Calculated properties

crystal & symmetry & case & theory & remark & result \\
\hline
Al$_{3}$Sc (scandium trialuminide) & No. 221 & L12 structure, in biaxial tension in (110), equal strains in the plane, free along its normal & r2SCAN & not checked against measurements; in r2SCAN an instability sets in before the peak & ideal biaxial strength (first maximum of the true stress) 15.8 GPa; in-plane equibiaxial strain ΔL/L$_{0}$ at the stress peak 18 %; ideal strength normalized by the biaxial modulus 0.068 \\
H-covered Si(110) with one adatom bound to each topmost Si & - & etch step (*Si)(*SiH)2Si• + SF4(g) → (*Si)(*SiH)2SiF + SF3(g) (the dangling bond taking F from SF4), 1.25 nm² cell & transition-state theory on RPBE//r²SCAN+rVV10 & r2SCAN+rVV10 missed its lab check on barriers; semilocal DFT tends to lower or remove radicals' barriers & base-10 logarithm of the reaction rate in s⁻¹ per unoccupied site, starting from the gaseous reactant at 1 Torr and 25 °C -8.2; base-10 logarithm of the reaction rate in s⁻¹ per unoccupied site, starting from the gaseous reactant at 1 Torr and 250 °C -3.9; base-10 logarithm of the reaction rate in s⁻¹ per unoccupied site, starting from the gaseous reactant at 1 Torr and 600 °C -1.4 \\
rutile GeO2 & P42/mnm & Sb on Ge's site next to a vacancy of Ge, charge -2, spin 1/2, about C1 symmetry & HSE06 & - & total spin population on the Ge atoms -0.02 electrons; total spin population on the O atoms 1.02 electrons; total spin population on the Sb atoms 0.00 electrons \\
interstitial O in amorphous In-Ga-Zn oxide (In:Ga:Zn = 1:3:2) & - & at a site where it rests at charge 0 as a peroxide ion, with O bonded to Ga at 1.94 Å, Ga at 2.12 Å, and O bonded to Zn at 2.02 Å, Ga at 2.16 Å, Zn at 2.19 Å, Fermi level at the conduction band minimum, against ½O2 & r2SCAN & a learned potential made the glass; not checked against measurements, and a related check on crystals missed; one site in one model & energy of formation for charge state 0 0.74 eV; energy of formation for charge state -2 -2.34 eV \\
amorphous HfO$_{2}$ sandwiched between Ti$_{3}$AlC(001) electrodes & - & Al atom (bonded to 8 Ti at 2.69 to 3.12 Å, 1 Hf at 2.79 Å and 1 La at 3.18 Å; bonded to the added La; in the electrode's outer plane) at La on Hf's site (2.7 Å into the amorphous HfO2 from the electrode's outer plane) in a stack & PBEsol ΔSCF on r²SCAN geometries & atoms' shifts narrowly missed their lab check; one small model of the interface; the stack's own moments are left out & Al 2p CEBE (zero at E$_{F}$, scale calibrated to one measured line) 71.94 eV \\
the reaction PtF6* + H* → PtF5* + HF* on Pt(111) & - & - & harmonic transition-state theory on r²SCAN+rVV10//rev-vdW-DF2 & the same calculation in rev-vdW-DF2 missed its lab check on barriers; the path may rise further; only an estimate, as no saddle converged & log10 of the forward rate constant in site⁻¹ s⁻¹ at 200 °C and unit coverages 6.7; log10 of the forward rate constant in site⁻¹ s⁻¹ at 300 °C and unit coverages 7.8; log10 of the forward rate constant in site⁻¹ s⁻¹ at 400 °C and unit coverages 8.6; log10 k$_{b}$ (s⁻¹ per site, unit coverages) at 300 °C 0.1 \\
heavily selenium-doped BAs (F-43m, 1.1×10²¹ dopant atoms/cm³ on 3.12% of the arsenic sites) & - & periodic array of neutral dopants, at the undoped r2SCAN lattice, no spin-orbit coupling & TASK on r²SCAN geometries & not checked against measurements & E$_{F}$ − E$_{C}$ (rigid-band approximation, undoped host at the same electron concentration) 0.313 eV; density of states at the Fermi energy for a rigid-band model of the pristine host with equal electron density 6.2e+21 per eV per cm³ \\
N on O's site with added H near the interface of amorphous Al2O3 on β-Ga2O3(-201) & - & 3.3 Å into the β-Ga2O3 from interface 1 & HSE06 & one site in one model; the passivant doesn't stay bonded at the defect; this method missed its lab check & A$_{iso}$(14N) of the atom with the highest spin population, q = +3 34.7 MHz \\
antipolar orthorhombic (Pbca) HfO2 with Sr on 6.25% of the cation sites and compensating vacancies on 3.12% of the O sites & - & clamped to the polar phase's (001) plane at 0% biaxial strain, in its own lowest orientation, one quasi-random Hf30Sr2O62 cell & LDA & not checked against measurements & energy above the polar Pca2_1 film -27.8 meV per formula unit \\
Ni2Al3 & P-3m1 & Hf migration by the vacancy mechanism, starting from Hf on Ni's site and a vacancy of Ni, whose lowest pair has Hf moved to Al's site & optB86b-vdW on r²SCAN geometries & the same calculation in r2SCAN missed its lab check; may not be converged with the cell's size; an upper bound & activation energy of diffusion at a fixed vacancy concentration 0.60 eV \\
In$_{2}$O$_{3}$(111) (bixbyite, Ia-3, fluorinated surface, 3.4 F/nm²) & - & ligand transfer F* + HBr → Br* + HF, which hands Br to a top In atom (originally bonded to 3 O and 3 F), 1.78 nm² cell & HSE06-D3(BJ)//r²SCAN+rVV10 & r2SCAN+rVV10 missed its lab check on barriers; a barrierless path may exist & E$_{TS}$ − E$_{separated}$ reactants 0.12 eV; transition-state energy relative to the adsorbed products 1.47 eV \\
α-aluminum(III) oxide & - & O vacancy paired with a substitutional F impurity at the O site ($\mathrm{V_{O}}$–$\mathrm{F_{O}}$), net spin 0 μB at charge +3 and 1 μB at charge +2, in a metastable form at charge +2 & HISS & the pair isn't bound at some charges; from an extrapolated curve; such barriers missed their lab check, and real ones can be far lower & E$_{b}$,n (classical, CC diagram, q = +3 before capture) 1.83 eV \\